Simulation summary

We ran r2SCAN+rVV10 on PaTcP in P63/mmc, no. 194 and found that its ρ is 11.09 g/cm3, its energy above the convex hull of competing phases is 127 meV/atom, its cohesive energy is 6.52 eV/atom and its DOS at EF is 1.13 per eV per atom.

When NaCuMn2F8 in P-1, no. 2 is calculated with r2SCAN+U, the ρ is 3.83 g/cm3 and the energy above the convex hull of competing phases is 5 meV/atom.

We ran r²SCAN on RbLiBa2SCl4 in I4/mcm, no. 140 and found that its magnetization M is 0.00 Bohr magnetons per atom.

When Tb3HO4 in P-6m2, no. 187 is calculated with HSE (remark: 4f levels left out), the theoretical electronic band gap is 4.82 eV.

We ran r²SCAN on Mn6CuSb6 in P-62m, no. 189 and found that its magnetization M is 1.75 Bohr magnetons per atom.

When Tl4Pb3Se3S2 in R-3m, no. 166 is calculated with r2SCAN+rVV10, the magnetization M is 0.00 Bohr magnetons per atom.

When LiCuGa2 in Fm-3m is calculated with a learned potential, on a structure that the potential relaxed and DFT didn't, the volume after relaxation with a machine-learning interatomic potential instead of DFT is 13.91 A^3/atom, the formation energy from a machine-learning potential on its own relaxed structure without DFT relaxation is -0.204 eV/atom and the MLIP energy above competing phases (MLIP-relaxed structure, no DFT relaxation) is 56 meV/atom.

When GdCoAl3 in Pm-3m, no. 221 is calculated with r²SCAN, the maximum local magnetic moment is 7.21 μB, the μ0M is 1.02 T, the magnitude of the spin polarization at the Fermi level is 23 % and the energetic preference for ferromagnetism over the lowest-lying alternative ordering is 3 meV per magnetic atom.

We ran DD-RSH-CAM with spin-orbit coupling on InCl in R3 and found that its theoretical electronic band gap is 2.10 eV.

We ran HSE on KLaMg4P4 in P2/c and found that its theoretical electronic band gap is 1.78 eV.

When Ru2SiP in Pmn21, no. 31 is calculated with r²SCAN, the magnetization M is 0.00 Bohr magnetons per atom.

We ran r²SCAN on spinel Ni2GeO4 and found that its ρ is 6.07 g/cm3, its energy above the convex hull of competing phases is -47 meV/atom and its cohesive energy is 5.01 eV/atom.

We ran HSE on Rb2Nb2O5S in P4mm, no. 99 and found that its theoretical electronic band gap is 2.41 eV.

We ran vdW-DF-cx on LiSnN in P63mc and found that its ρ is 5.15 g/cm3 and its energy above the convex hull of competing phases is 24 meV/atom.

We ran r²SCAN on K4MnOF4 in P21/m, no. 11 and found that its heat of formation is -2.68 eV/atom.

We ran r2SCAN+rVV10 on BiCdO2I in Cmcm, no. 63 and found that its heat of formation is -1.16 eV/atom.